Computed values

Within rev-vdW-DF2, a 5-atom Sn cluster on monolayer h-BN (lowest form found, unreacted with the surface) (remark: the same calculation in r2SCAN+rVV10 missed its lab check; the program warned about an electronic state) is found to have an energy released per atom on forming the adsorbed cluster from free gas-phase atoms (positive if exothermic) of 2.58 eV.
Within r2SCAN+rVV10, the reaction O-H* + ZnEt2 → O-ZnEt* + C2H6 (first ligand exchange) on GaN(0001), 3/4 OH- and 1/4 H₂O-terminated at the surface Ga atoms (1.05 nm² cell) (remark: other bonds change too; the polar slab has an unscreened field; the saddle covers only a later part of the step) is found to have a transition-state interatomic distance of the H–C bond made in the reaction of 1.09 Å, a transition-state interatomic distance of the Zn–O bond made in the reaction of 2.99 Å, a transition-state interatomic distance of the O–H bond broken in the reaction of 2.87 Å, a transition-state interatomic distance of the Zn–C bond broken in the reaction of 4.01 Å and a ν_i(TS), lower bound of 38 1/cm.
Within G0W0@ωB97X-D3(BJ)//ωB97X-D3(BJ), gaseous IrBr (name: iridium monobromide) (remark: not checked against measurements) is found to have a binding energy of occupied level 7, counted from the highest, with levels of like energy grouped of 10.0 eV, a binding energy of occupied level 8, counted from the highest, with levels of like energy grouped of 10.7 eV, a binding energy of occupied level 9, counted from the highest, with levels of like energy grouped of 10.7 eV, a binding energy of occupied level 10, counted from the highest, with levels of like energy grouped of 11.3 eV, a binding energy of occupied level 11, counted from the highest, with levels of like energy grouped of 11.7 eV and a binding energy of occupied level 12, counted from the highest, with levels of like energy grouped of 12.0 eV.
Within HSE06 ΔSCF on r2SCAN+rVV10 geometries, a C atom (in C5HF6O2; bonded to 3 F and C; one of 2 alike) of reacted hexafluoroacetylacetone (enol) (split into C5HF6O2 (on Hf) and H (on O)) on amine-functionalized monoclinic HfO₂(001) bearing 3.8 bridging NH₂ and 3.8 bridging OH groups per square nanometer (coverage 0.95 per nm²) (remark: its lab check passed, but had no case like this; the surface is metastable, as it has a lower form; other products may be lower; less sure, as electrons probably drifted into a level that the hole pulls down) is found to have a C 1s BE (vs. E_vac of the adsorbate-free surface, one-point calibration to experiment) of 297.11 eV.
Within DD-r2SCAN, the Si-Ge pair (Siᵢ–Ge_Si) in diamond cubic Si in Fd3̄m (net spin 1 μB at charge +1 and 0 μB at charge 0, in a metastable form at charge +1) (remark: it has rearranged away from the named sites; one charge is never the lowest (negative U)) is found to have a generalised configuration coordinate offset ΔQ between the +1 and 0 charge states of 4.75 amu^½ Å and a largest atom displacement on changing charge state, +1/0 of 0.62 Å.
Within RPBE//rev-vdW-DF2, the dissociation of adsorbed NO into adsorbed N and O on Al-terminated NiAl(100) is found to have a barrier height from the adsorbed reactant to the transition state of 0.04 eV.
the reaction AlH3Cl* + ZrCl3* → ZrHCl3* + AlH2Cl* on Al-terminated D023-ZrAl3(110) was studied in RPBE//rev-vdW-DF2, where its barrier height from the separately adsorbed reactants equals 0.07 eV.
A surface Cu atom (bonded to 9 Cu, and to Ru of the adsorbate; level with the adsorbate-free surface's top heavy atom; one of 2 alike) beside intact adsorbed tricarbonyl(1,3-cyclohexadiene)ruthenium on clean Cu(111) surface (coverage 1.14 per nm²) was studied in PBEsol ΔSCF on r2SCAN+rVV10 geometries (remark: its lab check passed, but had no case like this; partly dissociated, with a bond stretched by over 18%; at best metastable, as a reacted form is lower), where its Cu 2p3/2 binding energy (referenced to the Fermi level, calibrated to one measured line) equals 932.64 eV and its copper 2p3/2 core-electron binding energy shift (ΔCEBE) from the same level in the substrate equals -0.17 eV.
Within DFT (r2SCAN), a Zn atom (bonded to 4 O; 3.67 Å from the defect) at an O vacancy (charge +2; the missing O was bonded to 2 In and 1 Ga; nearest metals In at 2.3 Å, Ga at 2.7 Å, In at 2.8 Å, Ga at 3.1 Å and Ga at 3.3 Å) in non-crystalline In–Ga–Zn oxide with [In]:[Ga]:[Zn] = 1:4:1 (remark: not checked against measurements; a learned potential made the glass; without the cell's charged background, about 0.2 eV higher per unit of positive charge; with the core hole its sign may differ) is found to have an initial-state chemical shift of the Zn 1s binding energy from its mean in the defect-free film of -0.04 eV and an initial-state zinc 1s core-electron binding energy minus that of the same atom without the defect of -0.20 eV.
A substitutional Bi impurity at the S site (Bi_S) in S₃SeZn₄ in P4̄3m (an ordered alloy) was studied in hybrid DFT (HSE06) (remark: spin-orbit coupling matters here, and is left out; the host's gap may be too narrow; not checked against measurements), where its trap level E_t − E_v (+1/+2) equals 0.40 eV, its trap depth E_c − E_t (+1/+2) equals 2.63 eV, its trap level E_t − E_v (0/+1) equals 1.11 eV, its trap depth E_c − E_t (0/+1) equals 1.92 eV, its trap level E_t − E_v (-1/0) equals 1.63 eV and its trap depth E_c − E_t (-1/0) equals 1.40 eV.
Within r2SCAN+rVV10, scandium and molybdenum co-doped tetragonal-phase HfO₂ (P42/nmc), at 12.5% and 6.25% of cation sites, respectively (stress-free, one quasi-random Hf26Sc4Mo2O64 cell) (remark: the tetragonal cell is distorted, and is tetragonal only on average) is found to have a volume/cation of 32.98 Å3.
An O atom (bonded to 2 In and 2 Zn; 2.85 Å from the defect) at an O vacancy (charge 0; the missing O was bonded to 3 In and 2 Zn; nearest metals Zn at 1.6 Å, In at 1.9 Å, In at 2.4 Å, Zn at 2.4 Å and In at 2.7 Å) in amorphous In-Zn oxide (In:Zn = 1:2) was studied in DFT (r2SCAN) (remark: such values missed their lab check; a learned potential made the glass; includes a lasting rearrangement of the glass), where its C_Q(¹⁷O) equals 3.87 MHz and its asymmetry parameter of the nuclear quadrupole interaction equals 0.64.
Within r2SCAN molecular dynamics, the recoil ejection of SiCl from the surface of H-terminated Si₀.₅Ge₀.₅(100)-(2×1), one H per dimer atom, with Cl replacing H at 4.9 nm⁻² (kick along the outward normal to the group SiCl as a whole, which has 3 Si-Ge bonds to the surface and whose Si lies 2.03 Å below the highest atom, 1.22 nm² cell at 0 K) (remark: not checked against measurements) is found to have an estimated asymptotic outward kinetic energy of SiCl for an initial recoil energy of 7.965 eV of 0.38 eV and an estimated asymptotic outward kinetic energy of SiCl for an initial recoil energy of 8.403 eV of 0.86 eV.
Within HSE06 on r2SCAN geometries, an O atom (bonded to 2 Ga and 1 Zn; 3.37 Å from the defect) at an O vacancy (charge +2; the missing O was bonded to 1 Ga and 2 Zn; nearest metals Zn at 2.2 Å, Ga at 2.7 Å, Zn at 2.8 Å, Zn at 3.0 Å and Ga at 3.5 Å) in a-InGaZnO₄ model prepared by cooling at 3 K/ps (remark: such values missed their lab check; a learned potential made the glass; includes a lasting rearrangement of the glass) is found to have a C_Q(¹⁷O) of 3.96 MHz.
The etch step (*C)3Si• + COF2(g) → (*C)3SiF + COF(g) (the dangling bond taking F from COF2) on 4H-SiC(0001), with one H on each top Si atom (0.98 nm² cell) was studied in r2SCAN+rVV10 (remark: on the hexagonally stacked one of this polytype's two terraces), where its Si-F distance at the transition state (a bond that the reaction forms) equals 2.20 Å, its fluorine–carbon separation in the transition state for the bond that breaks equals 1.51 Å and its lower bound on the wavenumber of the unstable (imaginary) mode at the TS equals 626 1/cm.
solid Ni(C12H28NP2SeTe)2 (C12H28NP2SeTe has SMILES CC(C)P(=[Se])(N=P([Te-])(C(C)C)C(C)C)C(C)C) (molecular crystal, space group P-1, 1 formula unit per primitive cell) was studied in rev-vdW-DF2 (remark: this method missed its lab check on differences between like compounds), where its zero-point energy difference (gas − solid) equals -2.7 kJ/mol.
Within PBEsol on r2SCAN geometries, amorphous ZrB₂ with one added Na atom (relaxed from the largest voids, mean over sites) (remark: not checked against measurements; a learned potential made the glass) is found to have an E_sol vs. bulk Na of 2.25 eV.
Within rev-vdW-DF2, the reaction MoH2Cp2* + H* → MoHCp2* + H2* on Si-terminated tetragonal MoSi2(112) precovered with 7.3 H per nm² (1.65 nm² cell) (remark: this method missed its lab check on clean surfaces' barriers; the surface itself rearranges) is found to have a barrier height from the separately adsorbed reactants of 1.04 eV.
interstitial O near the a-Al₂O₃/a-SiO₂ interface (2.0 Å into the amorphous Al2O3 from interface 1, bonded to 3 Al at charge +2, bonded to 4 Al at charge -2) was studied in HISS (remark: one site in one model; includes a wider rearrangement of the stack; the defect moves or rebonds away from this site; not converged with the cell's size; an unsure charge correction; the same calculation in HSE06 missed its lab check), where its effective correlation energy U (negative for negative-U behavior), charge state -1 equals -1.14 eV.
Within r2SCAN+rVV10//rev-vdW-DF2, SiCl4 adsorbed on Si-terminated NbSi2(10-12) precovered with 6.5 CH3 per nm² (1.53 nm² cell) (remark: the same calculation in rev-vdW-DF2 missed its lab check on clean surfaces; the surface itself rearranges; may include a further rebuilding of the surface) is found to have an adsorption energy, with more negative values meaning stronger binding of -0.39 eV and an adsorption energy relative to that on the clean surface (positive = destabilized) of 0.03 eV.
Within rev-vdW-DF2, HCOOH* → COOH* + H* on Rh(111) with 2.5 Me-amd per nm² (1.57 nm² cell, Me-amd: N,N'-dimethylacetamidinate) (remark: this method missed its lab check on clean surfaces' barriers; the barrier may be too high, as the path starts above the reactants' lowest state) is found to have a barrier height from the adsorbed reactant to the transition state of 0.40 eV and an activation barrier for the back reaction starting from separately adsorbed products of 1.11 eV.
Within LAK on r2SCAN geometries, anatase TiO₂ (I41/amd) with W/(W+Ti) = 6.25% (1.8×10²¹ cm⁻³) (periodic array of neutral dopants, at the undoped r2SCAN lattice, no spin-orbit coupling) (remark: not checked against measurements) is found to have a total magnetic moment per dopant of 0.97 μ_B, a local spin moment m_W of 0.49 μ_B and a magnetic moment on the atoms neighboring W of -0.03 μ_B.
Ga substituting for one N atom 4.3 Å below the (100) surface of TiN was studied in BEEF-vdW on rescaled rev-vdW-DF2 geometries (remark: the same calculation in rev-vdW-DF2 missed its lab check on pure metals), where its E_sub(Ga_N) with μ_Ga = E(GaH₃, g) − 3/2 E(H₂) and μ_N = E(NH₃, g) − 3/2 E(H₂) equals 5.09 eV.
A substitutional Pd impurity at the Ga site (Pd_Ga) in luzonite AlAs₄Ga₃ (an ordered alloy) was studied in DFT (r2SCAN), where its QTAIM charge of the Pd atom with the defect in the +1 charge state equals -0.05 e.